Computed values

Zr3Ga2N2 (P-6m2) / r²SCAN / formation energy: -1.2 eV/atom
hexagonal Hf<sub>3</sub>TaWSi<sub>3</sub>N(21-31) (P6<sub>3</sub>22) / r²SCAN / surface energy: 2.5 J/m2
orthorhombic Ni<sub>3</sub>InC (Cmcm) / r²SCAN / bulk modulus: 157 GPa
tetragonal Mg<sub>3</sub>Be<sub>4</sub>CdH<sub>16</sub> (P-4) / HSE06 / calculated band gap with spin-orbit coupling: 5.03 eV